## amorphous SiO2 with a surface OH density of 4.1 nm⁻², etch step (*O)SiF3 + PF5(g) → *OPF4 + SiF4(g) (PF5 breaking the last Si-O back bond; once the site has reacted with 2 HF), at the Si atom initially coordinated to three F at 1.56, 1.57 and 1.57 Å and one O at 1.60 Å, breaking the 1.60 Å bond, 1.45 nm² supercell
HSE06-D3(BJ)//r²SCAN+rVV10 with a ωB97M-V cluster correction results
remark: r2SCAN+rVV10 missed its lab check on barriers; one patch of a glass that a learned potential made; one site of one small amorphous model; the surface is metastable, as it has a lower form
activation barrier (from the adsorbed state): 1.26 eV
transition-state energy (relative to the separated reactants): 0.91 eV
reverse barrier (from the adsorbed products): 1.07 eV
overall barrier (largest rise from any state to a later one, desorption included): 1.26 eV